1. diamond cubic Si (Fd-3m), As on Si's site next to C on Si's site, in its lowest form at each charge: DD-r2SCAN (remark: the pair may not be bound) relaxation volume (charge 0) -15.7 Å³, slope of the formation energy with tensile biaxial strain in the (001) plane (charge 0) 123 meV/%, slope of the formation energy with tensile strain under uniaxial stress along [110] (charge 0, minimum over orientations) 0 meV/%, slope of the formation energy with tensile strain under uniaxial stress along [110] (charge 0, maximum over orientations) 115 meV/%
2. gas-phase dissociative ionization e⁻ + Si(allyl)F3 → SiF3 + allyl⁺ + 2 e⁻: CCSD(T)//ωB97X-D3(BJ) (remark: not checked against measurements) thermochemical threshold energy at 0 K 11.73 eV